Simulation summary

Q: What does PBEsol give for a dilute Mn solute in Ti3GaC (Cmcm)?
A: The Mn solution enthalpy is 0.48 eV, the enthalpy of solution of Mn at saturation is 0.98 eV and the change in supercell volume due to one Mn atom is -4.4 Å³.

Task: estimate the r2SCAN result for the dilute limit of Mn doping in N2 Ti1 Zr1 (R-3m, No. 166).
Answer: Mn solution enthalpy -0.52 eV, enthalpy of solution of Mn at saturation -0.21 eV and change in supercell volume due to one Mn atom -2.8 Å³

Task: estimate the r2SCAN result for the dilute limit of Mn doping in C4 Ga1 V8 (C2/m, No. 12).
Answer: Mn solution enthalpy 0.08 eV, enthalpy of solution of Mn at saturation 0.23 eV and change in supercell volume due to one Mn atom 0.3 Å³

Q: What does r2SCAN give for the dilute limit of Mn doping in τ-boride Co₂₁Al₂B₆?
A: The Mn solution enthalpy is -0.59 eV, the enthalpy of solution of Mn at saturation is -0.03 eV and the change in supercell volume due to one Mn atom is 2.9 Å³.